[r2SCAN+rVV10//rev-vdW-DF2] reaction C₂H₄* + O* → CH₂CH* + OH* on the Rh(111) surface (remark: not checked against measurements; the slab's lower magnetic state isn't used): reaction energy with each species adsorbed separately = 0.11 eV
[r2SCAN+rVV10] β-Si₃N₄(0001) surface with 6.0 NH₂/nm² and 6.0 NH/nm², reaction N-SiH2Cl* + H → N-SiHCl* + H2 (hydrogen abstraction by a radical; following N-H* + SiH2Cl2 → N-SiH2Cl* + HCl; the grafted Si is bonded to one NH of the surface), 1.50 nm² cell (remark: not checked against measurements): energy barrier measured from the adsorbed state = 0.02 eV, transition state energy with respect to the isolated reactants = -0.09 eV, energy barrier of the reverse surface reaction, from adsorbed products = 0.61 eV, ΔE‡_overall, largest rise from any state to a subsequent one, desorption step included = 0.05 eV
[ωB97M-V//ωB97X-D3(BJ)] the gas-phase dissociation Ta(NtBu) → Ta + NtBu (remark: not checked against measurements; unsure, as CCSD(T) disagrees; an atom's spin-orbit lowering may be too small): bond dissociation energy at 0 K = 5.51 eV
[RPBE] gamma-CuTi (space group P4/nmm, #129) (remark: not checked against measurements): combined area of the spin-up and spin-down Fermi surfaces = 26.7 Å⁻², Fermi velocity averaged over the Fermi surface = 3.97 ×10⁵ m/s, g(E_F), electronic density of states per atom at the Fermi level = 0.651 states/(eV atom)
[scalar-relativistic r2SCAN] free pair of neutral iron and osmium atoms, lowest electronic state found: energy separation of the two lowest-lying electronic configurations found at an internuclear distance of 0.3 Å = 0.02 eV, energy separation of the two lowest-lying electronic configurations found at an internuclear distance of 0.35 Å = 0.16 eV, energy separation of the two lowest-lying electronic configurations found at an internuclear distance of 0.45 Å = 0.40 eV, energy separation of the two lowest-lying electronic configurations found at an internuclear distance of 0.5 Å = 0.24 eV, energy separation of the two lowest-lying electronic configurations found at an internuclear distance of 0.6 Å = 0.37 eV, energy separation of the two lowest-lying electronic configurations found at an internuclear distance of 0.7 Å = 0.83 eV
[ωB97M-V//ωB97X-D3(BJ)] gas-phase elimination of an atomic bromine anion from BeBr₂⁻ to leave BeBr (remark: not checked against measurements): reaction energy for dissociation at 0 K = 1.98 eV
[r2SCAN + T-matrix and Boltzmann transport] zinc-blende Ge₀.₅Si₀.₅, Zr_Si, ordered model, neutral, Zr relaxed off the site, 1e20 defects/cm³ (remark: this method missed its lab check; the real, disordered material conducts heat much less well): lattice thermal conductivity κ_L at 200 K = 47.7 W/(m·K), lattice thermal conductivity κ_L at 400 K = 28.7 W/(m·K), lattice thermal conductivity κ_L at 600 K = 22.2 W/(m·K)
[rev-vdW-DF2] MoI₂_ads on molybdenum (321) (remark: some starts fell apart, so it may be short-lived): shortest Mo(adsorbate)–Mo(surface) bond length = 2.42 Å, minimum adsorbate–surface I–Mo distance = 2.87 Å, longest Mo–I bond in the adsorbed species = 3.16 Å
[r2SCAN ΔSCF on r2SCAN+rVV10 geometries] AlN(10-10) slab with each top Al terminated by a single NH₂ and each top N by a single H, Mo atom (in ClMoO2; bonded to 2 O and Cl, and to 2 N of the surface) of the adsorbed product of the step N-H* + MoO2Cl2 → N-MoO2Cl* + HCl, coverage 1.08 per nm² (remark: its lab check passed, but had no case like this; its calibration, in a metal, may not carry over; the product may have lower forms; less sure, as electrons probably drifted into a level that the hole pulls down; functionals disagree widely; less sure for a transition metal in a compound): Mo 3d5/2 XPS binding energy referred to the vacuum level of the surface before adsorption and calibrated to a single measured peak = 235.77 eV
[RPBE on r2SCAN geometries] IrO₂ (space group P4₂/mnm, #136), Ru_Ir, rich limits set by the pure elements or spontaneous vacancies, ignoring other compounds (remark: not checked against measurements): dissolution energy of Ru from bulk Ru (Ir-rich) = -0.82 eV, dissolution energy of Ru from bulk Ru (O-rich) = -2.65 eV
[r2SCAN-D4/SMD//B3LYP-D4] B–O bond cleavage in B(OH)₂-OB(OH)₂ (a cluster model of B₂O₃) by HF together with H₃O⁺ in aqueous solution, 3 further explicit waters, etchant at 1 mol/L, its parts already together, associative path (remark: this method missed its lab check; in ωB97M-V/SMD it lies below a neighboring minimum, so is no barrier from that side): free energy at 25 °C of the second activated complex (2 hydrogen transfers) relative to the sum of the individual reactant free energies = 14.8 kJ mol⁻¹
[HSE06 on r2SCAN geometries] reduced-density amorphous InGaZnO₄ (ρ = 5.24 g cm⁻³), In atom (bonded to 5 O at 2.05 to 2.33 Å), defect-free, quenched sample 1 (remark: such values missed their lab check, which had only other elements; a learned potential made the glass): indium-115 quadrupolar coupling C_Q = 289 MHz
[r2SCAN] m-HfO2, Tc on Hf's site, in its lowest form at each charge (remark: the supercell may bias an open shell's anisotropy; not checked against measurements): dE_f/dε for biaxial strain in the (001) plane, tension positive, q = 0 = 73 meV/%, formation energy change per unit tensile strain under [100] uniaxial stress, defect charge 0 = -3 meV/%
[optB88-vdW//rev-vdW-DF2] reaction Ta(Cp)* + H* → Ta* + CpH* on Al-terminated Al3Ta(110) (remark: the same calculation in rev-vdW-DF2 missed its lab check; only an estimate, as no saddle converged): activation energy relative to the separately adsorbed reactants = 2.75 eV
[harmonic transition-state theory on optB88-vdW//rev-vdW-DF2] dissociation of adsorbed CCHOH into adsorbed CCHO and H on Ru(0001) (remark: the same calculation in rev-vdW-DF2 missed its lab check on barriers): log10 of the rate constant of the forward reaction in s⁻¹ at 200 °C = 7.4, log10 of the rate constant of the forward reaction in s⁻¹ at 300 °C = 8.4, log10 of the rate constant of the forward reaction in s⁻¹ at 400 °C = 9.2, common logarithm of the rate constant of the back reaction in s⁻¹ per site, at 300 °C and unit coverages = 6.4
[DD-PBE0 on HSE06 geometries] bixbyite In₂O₃, (Zn_In–Hᵢ) defect complex, charge +1, spin 1/2, on the In site with 6 O at a mean 2.19 Å, about C1 symmetry, nucleus: In with 6 O at 2.15 to 2.26 Å, 2.26 Å from the atom with the most spin: indium-115 quadrupole coupling constant eQV_zz/h = 170 MHz, spin density integrated over the atom's Voronoi cell = -0.005 electrons